First-principles data

r²SCAN run on PrAuAl in Pnma, no. 62 finished: Re(ε) at 633 nm = -3.6, imaginary part of the dielectric function at 633 nm = 18
r²SCAN run on SrPdAgGe2 in I-4m2, no. 119 finished: electric field gradient V_zz at Sr = 0.11 ×10²¹ V/m², electric field gradient asymmetry η at the strontium nucleus = 0.00, absolute value of eQV_zz/h at the strontium nucleus = 0.834 MHz, highest zero-field quadrupole resonance frequency of the Sr nuclei = 0.139 MHz, electric field gradient V_zz at Pd = 2.27 ×10²¹ V/m², electric field gradient asymmetry η at the palladium nucleus = 0.00